First-principles data

tetragonal CaScTl₆ (space group P4/mmm, tetragonal) by PET-OMat-S (machine-learned potential) (remark: without LO-TO splitting) => highest-frequency Γ mode without LO–TO splitting 139 cm^-1
rhombohedral InCu₂Sn₄ (space group R3̄m, rhombohedral) by DFT (PBEsol) => formation energy per atom -0.01 eV atom⁻¹
Heusler MnCo₂Ge, +1.6% biaxial strain parallel to (001) by PET-OMat-S (machine-learned potential) => energy relative to the unstrained structure 4.408 meV atom⁻¹, avg. in-plane stress (+ = tension) 3.806 GPa
tetragonal LiMgBN₂ (space group I4̄m2, tetragonal) by DFT-LDA => hole effective mass mh* harmonically averaged over directions 1.138 m₀, VRH shear modulus G 20.18 GPa, VRH Young's modulus 55.98 GPa, elastic modulus C11 108.7 GPa, elastic modulus C12 55.70 GPa
orthorhombic NiPtSi₄ (space group P2₁2₁2, orthorhombic), lattice parameters set to NiPtGe₄ values by DFT (PBEsol) => electronic density of states near the Fermi level (within about 0.4 eV) 0.391 states/eV per atom, VRH shear modulus G 53.71 GPa, VRH Young's modulus 133.6 GPa, Poisson's ratio νH in the Hill approximation 0.244, isotropic aggregate VP 5.058 km/s, polycrystalline transverse sound velocity 2.944 km/s
hexagonal Hf₃Co₂Cu₃ (space group P6̄2m, hexagonal) by AM05 => electronic density of states near the Fermi level (within about 0.2 eV) 0.777 states/eV per atom
Ir3PtNi2 (space group P3m1) by HISS => calculated VBM–CBM gap 0.00 eV
cubic Ag₁₂In₃Au (space group Im3̄m, cubic) by r2SCAN meta-GGA => formation energy per atom -0.05 eV atom⁻¹
monoclinic B₆P₅As (space group Cm, monoclinic), under +1.12% shear between [001] and [010] by BEEF-vdW => CBM effective mass 0.32 m₀
COSe (space group R3m), at 1 GPa by HISS (remark: doubtful) => CBM effective mass 1.20 m₀
cubic V₃InN (space group Pm3̄m, cubic) by PET-OMAD-S (machine-learned potential) (remark: without LO-TO splitting) => highest-frequency Γ mode without LO–TO splitting 655 cm^-1
monoclinic Sc₄ZrSe (space group C2/c, monoclinic) by MACE-MPA-0 (machine-learned potential) => lowest optical phonon frequency at Γ (imaginary shown as negative) -47.44 cm^-1
triclinic C₂₂H₁₅F₂O₆P (space group P1, triclinic) by MGGAC => calculated smallest direct gap 4.006 eV
orthorhombic In₅Al₂P₅As₂ (space group Imm2, orthorhombic) by DFT (PBEsol) => V/N 24.6 A^3/atom
rhombohedral Sr₂AuO₂I (space group R3̄m, rhombohedral) by vdW-DF => formation energy per atom -2.24 eV atom⁻¹
monoclinic In₄AlP₃SbAs (space group Cm, monoclinic), 67% unlike-species pairs, P1 ordering by DFT (PBEsol) => energy per atom referenced to the Cm atomic arrangement 3.275 meV atom⁻¹